Simulation summary

BePbSn2Te4 (beryllium lead tin telluride) in P2/m, #10
functional: HSE
density of states within about 0.2 eV of the Fermi energy: 0.075 states/eV per atom

hexagonal WC in P-6m2, #187, +0.8% uniaxial deformation along [0001]
functional: optPBE-vdW
density of states within about 0.2 eV of the Fermi energy: 0.143 states/eV per atom
ΔE vs. the undeformed cell: 1.765 meV atom⁻¹
tension-positive uniaxial stress: 6.717 GPa

IrPdCuAl in F-43m, +0.5% uniaxial strain along [110]
functional: GGA-PBEsol
density of states within about 0.2 eV of the Fermi energy: 0.377 states/eV per atom
mean magnitude of the group velocity on the Fermi surface: 5.403 10⁵ m/s
ΔE vs. the undeformed cell: 0.215 meV atom⁻¹
tension-positive uniaxial stress: 1.063 GPa

Hf-Sn compound Hf2Sn in Cmmm, #65, biaxially strained by +1% in the (100) plane
functional: r²SCAN
density of states within about 0.2 eV of the Fermi energy: 0.630 states/eV per atom
ΔE vs. the undeformed cell: 1.788 meV atom⁻¹
avg. in-plane stress (+ = tension): 1.327 GPa

Ni-Ga compound Ni2Ga in I4/mcm, #140, pressurized to 8 GPa
functional: LDA
density of states within about 0.2 eV of the Fermi energy: 0.661 states/eV per atom

WPd3 in I4/mmm, at 2.5 GPa
functional: MN15-L
density of states within about 0.2 eV of the Fermi energy: 0.635 states/eV per atom
mean magnitude of the group velocity on the Fermi surface: 4.164 10⁵ m/s

Zr-Zn-Al compound Zr2ZnAl in P4/mmm, #123
functional: LDA
density of states within about 0.2 eV of the Fermi energy: 0.833 states/eV per atom
mean magnitude of the group velocity on the Fermi surface: 3.303 10⁵ m/s

Ni-Cu-Al compound Ni2Cu3Al3 in P-62m, #189
functional: HSE
density of states within about 0.2 eV of the Fermi energy: 0.227 states/eV per atom

BaSbBi in Cmmm, at 4.5 GPa
functional: WC
remark: doubtful
density of states within about 0.2 eV of the Fermi energy: 0.352 states/eV per atom

CdI2-type ZrTe2, +3% uniaxial deformation along [1-100]
functional: HSE06+D3(BJ)
density of states within about 0.2 eV of the Fermi energy: 0.194 states/eV per atom
mean magnitude of the group velocity on the Fermi surface: 4.853 10⁵ m/s
ΔE vs. the undeformed cell: 5.893 meV atom⁻¹
tension-positive uniaxial stress: 2.282 GPa

NbWSe2Te2 in P-6m2
functional: vdW-DF-cx
density of states within about 0.2 eV of the Fermi energy: 0.747 states/eV per atom

Hf3ZrC4 in I4/mmm
functional: BEEF-vdW
density of states within about 0.2 eV of the Fermi energy: 0.137 states/eV per atom

Mo-Cu-Ni compound MoCu2Ni in P4/mmm, #123, in the MoRu2Ni lattice
functional: WC
density of states within about 0.2 eV of the Fermi energy: 1.127 states/eV per atom
mean magnitude of the group velocity on the Fermi surface: 2.214 10⁵ m/s
electron spin polarization in an energy window around EF: -32.20 %
maximum local spin moment: 1.005 μB

Ru2AlSi (ruthenium aluminum silicide) in Fm-3m, #225, -0.5% uniaxial deformation along [110]
functional: HSE
density of states within about 0.2 eV of the Fermi energy: 0.216 states/eV per atom
mean magnitude of the group velocity on the Fermi surface: 10.48 10⁵ m/s
ΔE vs. the undeformed cell: 0.273 meV atom⁻¹
tension-positive uniaxial stress: -1.540 GPa

ZrHgTe2 in R-3m
functional: AM05
remark: doubtful: it relaxed to a cell whose proportions differ from the given one's by over 8%
density of states within about 0.2 eV of the Fermi energy: 0.290 states/eV per atom
mean magnitude of the group velocity on the Fermi surface: 5.213 10⁵ m/s

TaNb3Ni2 in Fmm2, on the lattice of TaW3Ni2
functional: GGA-PBEsol
density of states within about 0.2 eV of the Fermi energy: 1.092 states/eV per atom

ordered Sn0.375Si0.125Ge0.5 in Cm, #8
functional: vdW-DF3-opt2
density of states within about 0.2 eV of the Fermi energy: 0.103 states/eV per atom

Ru-Rh compound RuRh in P4/nmm, #129
functional: r²SCAN
density of states within about 0.2 eV of the Fermi energy: 1.017 states/eV per atom
mean magnitude of the group velocity on the Fermi surface: 5.701 10⁵ m/s
Drude ħω_p (rms average over x, y and z): 9.076 eV
intraband plasma energy for polarisation parallel to the basal plane: 9.496 eV
c-axis Drude plasma frequency: 8.171 eV
direction-averaged ρλ: 4.092 10⁻¹⁶ Ω m²

alpha-Ti, +2.4% (10-10) biaxial strain, out-of-plane dimension fixed
functional: AM05
density of states within about 0.2 eV of the Fermi energy: 1.206 states/eV per atom
mean magnitude of the group velocity on the Fermi surface: 2.576 10⁵ m/s
ΔE vs. the undeformed cell: 13.73 meV atom⁻¹
avg. in-plane stress (+ = tension): 5.921 GPa

As1 Te2 Y3 in P-3m1, #164, biaxially strained by -0.75% in the (0001) plane
functional: LDA (VWN)
density of states within about 0.2 eV of the Fermi energy: 0.486 states/eV per atom

NbTiB4 (niobium titanium boride) in P6/mmm, #191, in the ZrTiB4 lattice
functional: HSEsol+SOC
density of states within about 0.2 eV of the Fermi energy: 0.227 states/eV per atom

Sr-Au compound SrAu2 in Fd-3m, #227
functional: optB86b-vdW
density of states within about 0.2 eV of the Fermi energy: 0.673 states/eV per atom

V3B4 (vanadium boride) in Immm, #71
functional: HISS
density of states within about 0.2 eV of the Fermi energy: 0.263 states/eV per atom

CaWF6 (calcium tungsten fluoride) in P312, #149
functional: GGA-PBEsol
density of states within about 0.2 eV of the Fermi energy: 1.959 states/eV per atom
shear modulus (VRH average): 13.66 GPa
aggregate Young's modulus Y (VRH): 35.82 GPa
elastic constant C11: 36.07 GPa
elastic constant C12: 22.34 GPa
elastic constant C13: 30.01 GPa